Computed values

CaRhNiSi2 (space group I-4m2) was studied in HSE06 hybrid DFT, where its density of states N(E) averaged over approximately EF ± 0.4 eV equals 0.406 states/eV per atom.
Within HSE06 hybrid DFT, Nb_{Ti} (site 2 of 2) in tetragonal HfZrTi2N4 (space group P4mm, no. 99) (1 in 8) is found to have a density of states N(E) averaged over approximately EF ± 0.4 eV of 0.314 states/eV per atom.
Within DFT (PBEsol), V_{Hf}^0 in hexagonal HfCrAlC (space group P-6m2, no. 187) (32-atom cell) is found to have a density of states N(E) averaged over approximately EF ± 0.4 eV of 0.671 states/eV per atom, a spin polarization near the Fermi level of 20.89 %, a net μ_spin per cell of 8.335 μB and a highest spin magnetic moment among all atomic sites of 1.531 μB.
Within OFR2, Mn_{Ti} in tetragonal TiNbSi2As2 (space group P4mm, no. 99) (1 in 4) is found to have a density of states N(E) averaged over approximately EF ± 0.4 eV of 0.324 states/eV per atom, a spin polarization near the Fermi level of 7.54 %, a net μ_spin per cell of 1.679 μB and a highest spin magnetic moment among all atomic sites of 2.207 μB.
Within DFT (PBEsol), Na_{Ti} in C15 TiCr2 (1 in 8) is found to have a density of states N(E) averaged over approximately EF ± 0.4 eV of 0.918 states/eV per atom.
Within mBEEF, Co_{Ir} in cubic IrSn2 (space group Fm-3m, no. 225) (1 in 8) is found to have a density of states N(E) averaged over approximately EF ± 0.4 eV of 0.440 states/eV per atom.
tetragonal BaCu6As2 (space group P4/mmm, no. 123) was studied in HSE06 hybrid DFT, where its density of states N(E) averaged over approximately EF ± 0.4 eV equals 0.168 states/eV per atom.
Within HSE06 hybrid DFT, trigonal Sc3CuZn3Si2 (space group P31m, no. 157) is found to have a density of states N(E) averaged over approximately EF ± 0.4 eV of 0.223 states/eV per atom.
rutile-type iridium dioxide was studied in HSE06 hybrid DFT, where its density of states N(E) averaged over approximately EF ± 0.4 eV equals 0.371 states/eV per atom.
Within r2SCAN meta-GGA, Ta_{V} (next to 3 N) in trigonal V8Ga2C3N3 (space group P-3m1, no. 164) (4.17% Ta) is found to have a density of states N(E) averaged over approximately EF ± 0.4 eV of 0.602 states/eV per atom.
Within MS0, O_{i}^0 in tetragonal La2Y2Sn2O (space group I4/mmm, no. 139) (35-atom cell) is found to have a density of states N(E) averaged over approximately EF ± 0.4 eV of 0.652 states/eV per atom.
Within r2SCAN+rVV10, 4Hc-tantalum diselenide (space group P6_3mc, no. 186) is found to have a density of states N(E) averaged over approximately EF ± 0.4 eV of 0.633 states/eV per atom.